First-principles data

Crystal; Space group; Case; Method; Remark; Result
non-polar orthorhombic (Pbcn) Hf0.5Zr0.5O2 with Ge on 3.12% of the cation sites and Ce on 3.12% of the cation sites; -; stress-free, one quasi-random Hf15Zr15GeCeO64 cell; r²SCAN+rVV10; -; "average Bader charge per Ge atom 2.54 e; average Bader charge per Hf atom 2.74 e; average Bader charge per Zr atom 2.70 e; average Bader charge per Ce atom 2.43 e; average Bader charge per O atom -1.35 e"
MgZn3Se4; P-43m; C on Se's site, an ordered alloy; DFT-HSE06; -; "ZPL energy for hole capture by the -2 charge state 1.90 eV; Franck–Condon relaxation energy on hole trapping by the -2 charge state 0.48 eV; average vibrational quantum for hole capture by a center of charge -2 38 meV; S (Huang–Rhys, lower bound) for h⁺ capture at q = -2 12.4; classical barrier for nonradiative hole capture in charge state -2 1.06 eV; PL band maximum ħω_max for radiative capture of a VBM hole in charge state -2 1.42 eV"
the reaction TiCl4* → TiCl3* + Cl* on Al-terminated γ-TiAl(110) precovered with 6.6 C2H5 per nm²; -; 1.37 nm² cell; harmonic transition-state theory on r²SCAN+rVV10//rev-vdW-DF2; "the same calculation in rev-vdW-DF2 missed its lab check on clean surfaces' barriers; the surface itself rearranges; the energy of spin polarization is rev-vdW-DF2's; the program warned about an electronic state; an adsorbed state may be short-lived; the saddle has no imaginary mode on a rigid slab; the layer rearranges into a higher form than its reference, and a lower one may exist; may include a further rebuilding of the surface; the slab's lower magnetic state isn't used; may be too fast, as any rise to the separated fragments isn't counted"; "log10(k_f/s⁻¹) at 200 °C -6.3; log10(k_f/s⁻¹) at 300 °C -3.0; log10(k_f/s⁻¹) at 400 °C -0.7"
Ir; Fm-3m, No. 225; cleavage fracture along a (111) sheet of B_i defects, 3.91 B atoms/nm² (1 per 4 primitive surface cells), charge-neutral supercell, cleaved between atomic layers 2.22 Å apart, B on the relaxed cleavage surface; DFT-r2SCAN; -; work function (of the face with B) 5.51 eV
SiBr/Si-terminated Mo3Si(110) with an O precoverage of 11.8 nm⁻²; -; slab cell with a surface area of 1.35 nm²; rev-vdW-DF2; "the surface itself rearranges; the layer has a lower arrangement that the search missed"; "Bader charge on the adsorbate (net) -0.04 e; adsorption-induced work function change -0.09 eV; top harmonic vibrational frequency of the adsorbed species 485 cm^-1"
SnSSe/ZrS2 van der Waals bilayer sliding from AbC AcB to AbC BaC stacking, upper SnSSe layer with Se facing ZrS2, S facing vacuum and Sn in between; -; site order bottom to top, uppercase = anion, coherently strained layers; DFT (LDA); "not checked against measurements; the LDA lacks long-range dispersion"; interlayer adhesion energy in AbC AcB stacking 12.59 meV/Å^2
reaction of B(CH3)3 with PH3 to form CH3B(CH3)PH2 and CH4 in the gas phase; -; -; PW6B95-D3(BJ)//ωB97X-D3(BJ); -; Δ_rH(298 K) -20.6 kJ/mol
CH3NC(CH3)NCH2 adsorbed on RuAl(110) exposing both Al and Ru atoms; -; -; RPBE//rev-vdW-DF2; the same calculation in rev-vdW-DF2 missed its lab check on binding energies; "Gibbs free energy change on adsorption (harmonic) at 200 °C and 10 Pa -0.08 eV; Gibbs free energy change on adsorption (harmonic) at 300 °C and 10 Pa 0.22 eV; Gibbs free energy change on adsorption (harmonic) at 400 °C and 10 Pa 0.52 eV"
freestanding Ga2O3 membrane with (100) faces and 6 cation layers, taken from the β polymorph (C2/m); -; indexed on a 12.2 × 3.0 × 5.8 Å cell, 2×1 cell, bare, doped with 1 Sn for Ga and 1 N for O per 35 Å² cell, dopants in the second cation layer; r²SCAN+rVV10; not checked against measurements; "solution energy (taking up rutile SnO2 and NH3 and giving off β-Ga2O3 and H2O) 1.867 eV per Sn; change in vacuum-level offset upon doping (face nearer the dopants minus far face) -0.22 eV"
amorphous Ga-Zn mixed oxide with a molar Ga-to-Zn ratio of 1:2; -; "O atom (bonded to 1 Ga and 2 Zn; 2.43 Å from the defect) at an O vacancy (charge +2; the missing O was bonded to 1 Ga and 2 Zn; nearest metals Zn at 2.1 Å, Zn at 2.1 Å, Ga at 2.5 Å, Zn at 2.9 Å and Zn at 3.3 Å)"; HSE06 on r²SCAN geometries; "such values missed their lab check; a learned potential made the glass; includes a lasting rearrangement of the glass"; C_Q(¹⁷O) 5.02 MHz
o-phase Hf0.5Zr0.5O2(100) on an amorphous SiO2 layer; -; "O vacancy with added N (charge -1; 0.3 Å into the orthorhombic Hf0.5Zr0.5O2 from the interface; nearest its centre are N at 0.0 Å, Si at 1.6 Å and Hf at 2.0 Å) in a stack"; PBEsol on HSE06 geometries; "atoms' shifts narrowly missed their lab check; one small model of the interface; the alloy is an ordered stand-in"; "defect-induced initial-state O 1s CLS of a single atom at 3.4 Å from the centre of the defect -0.27 eV; defect-induced initial-state O 1s CLS of a single atom at 3.5 Å from the centre of the defect -0.23 eV; defect-induced initial-state O 1s CLS of a single atom at 3.6 Å from the centre of the defect -0.38 eV; defect-induced initial-state Si 2p CLS of a single atom at 3.6 Å from the centre of the defect -0.28 eV"
NH2O⁻-mediated scission of the Si–As bond in SiH2(OH)–AsH2 in water (Si:As cluster model); -; 1 M etchant, 3 more waters treated explicitly, associative channel; LC-ωPBE-D3(BJ)/SMD//B3LYP-D4; "this method missed its lab check; the change with temperature is unreliable"; log10 k (Eyring, per bond, k in s⁻¹, 80 °C, 1 M etchant) 7.7
HfSiO4; I4_1/amd, No. 141; Ti substituting for Hf next to an O vacancy, charge +2, atom: Ti with 7 O at 1.86 to 2.33 Å, part of the defect; r²SCAN ΔSCF; such values missed their lab check, which had only other elements; initial-state Ti 2p binding-energy shift with respect to the Ti_Hf defect with charge 0 0.53 eV
amorphous Ga-Zn oxide (Ga:Zn = 1:5); -; "Zn atom (with a share of the trapped electrons; neighbours O at 1.95, 1.97 and 2.06 Å; nearest metal Zn at 2.52 Å; 4.14 Å from the defect) at interstitial H (charge -1; as a hydroxyl; nearest metals Zn at 2.3 Å, Zn at 2.4 Å, Zn at 2.6 Å, Ga at 2.6 Å and Zn at 2.6 Å)"; DFT-r2SCAN; "a learned potential made the glass; metals trap two of the electrons, and in HSE06 such forms are almost never as stable as charge +1; includes a lasting rearrangement of the glass"; increase in s-electron count within the atomic sphere relative to the same atom without the defect 0.06
diffusion of subsurface F toward the Si-terminated tetragonal MoSi2(112) surface; -; 4.8 F/nm² adlayer (4 per cell), initial state: weakest-bound atom at its most stable site up to 2.15 Å deep, final state: at its most stable surface site, others adsorbed throughout; RPBE on rescaled rev-vdW-DF2 geometries; "not checked against measurements; a host atom moved far off its site; the highest saddle may be that of a move along the surface; the saddle leads to a state with a displaced host atom"; energy barrier for the entire pathway, neglecting zero-point vibrational energy 0.94 eV
bare (110)-oriented tantalum surface; -; ordered monolayer of the carboxylic acid C12H22O2 (R-COOH → RCOO* + ½ H2, R = undec-10-enyl), Γ = 3.72 molecules nm⁻², 2/cell; r²SCAN+rVV10 on rev-vdW-DF2 geometries; "not checked against measurements; a carboxylate has bent over, and binds through its carbon too"; per-molecule reaction energy ΔE_r (from the uncoated surface and gaseous reactant, ΔE_r < 0 favorable) -4.71 eV
ordered Sc0.125Al0.875N; Cm, No. 8; Er substituting for Sc, ordered phase of the alloy; DD-RSH-CAM; -; "distance between Er and its nearest neighbor N in the +1 charge state 2.12 Å; off-center displacement of Er (charge state +1) 0.12 Å; distance between Er and its nearest neighbor N in the 0 charge state 2.13 Å; off-center displacement of Er (charge state 0) 0.01 Å"
methyl-terminated OSG (SiCOH) with Me/Si ≈ 0.33 (Si30C10O55H30 cell); -; reaction Si-O + HBr → Si-Br + H-O of one molecule with one Si-O bond, at one Si–O–Si linkage of 122°, 1.65 Å breaking bond selected for a low-energy saddle point, target Si bonded to 3 O and 1 C, leaving O to 2 Si; r²SCAN on r²SCAN+rVV10 geometries; "the same calculation in r2SCAN+rVV10 missed its lab check on reaction energies; the glass is a bond-switching model"; energy change on reaction, starting from the free gas and the gas-free glass (negative when favoured) 0.50 eV
ZnTe; F-43m; vacancy of Te, net spin 0 μB at charge +2 and 1 μB at charge +1; DFT-r2SCAN; "one charge is never the lowest (negative U); such energies were too low in their lab check"; "vertical optical transition energy for electron ionization at q = +1 1.47 eV; vertical emission energy for recombination of a valence band hole with the defect in charge state +1 0.33 eV; optical ionization energy (vertical) for hole detrapping from charge +2 1.79 eV"
ZrCp(NMe₂)₃ on the bare (0001) face of Ti; -; 0.84 intact molecules per nm²; rev-vdW-DF2; "the same calculation in r2SCAN+rVV10 missed its lab check; the program warned about an electronic state; partly dissociated, with a bond stretched by over 18%; at best metastable, as a reacted form is lower in r2SCAN+rVV10"; adsorption energy (negative if bound) -4.69 eV
tetragonal (P42/nmc) Hf0.5Zr0.5O2 with La on 6.25% of the cation sites and Ta on 6.25% of the cation sites; -; clamped to the polar phase's (001) plane at +2% biaxial strain, in its own lowest orientation, one quasi-random Hf14Zr14La2Ta2O64 cell; r²SCAN+rVV10; "this method missed its lab check; the tetragonal cell is distorted, and is tetragonal only on average"; energy above the polar Pca2_1 film -18.6 meV per formula unit
surface obtained from bare rutile SnO2(110) by removing 3.1 O per nm² and incorporating 2 F for every O lost; -; 1.29 nm² slab cell; rev-vdW-DF2//r²SCAN+rVV10; sensitive to the slab's thickness; vacuum potential energy step change from the unmodified surface, relative to the deep-slab potential 1.13 eV
CH3CH2CH* → CH3CH2C* + H* on Si-terminated HfSi(210) (b < c < a); -; -; harmonic transition-state theory on r²SCAN+rVV10//rev-vdW-DF2; the same calculation in rev-vdW-DF2 missed its lab check on barriers; "log10(k_f/s⁻¹) at 200 °C 2.1; log10(k_f/s⁻¹) at 300 °C 4.1; log10(k_f/s⁻¹) at 400 °C 5.5; log10 of the reverse rate constant in s⁻¹ at 300 °C, per site at unit coverages 6.6"
gaseous CF3I; -; name: trifluoroiodomethane; binary-encounter-Bethe (BEB) theory on G0W0 levels//ωB97X-D3(BJ); not checked against measurements; "electron-impact TICS at 100 eV 9.45 Å²; electron-impact TICS at 200 eV 7.97 Å²; electron-impact TICS at 500 eV 4.97 Å²; electron-impact TICS at 1000 eV 3.09 Å²"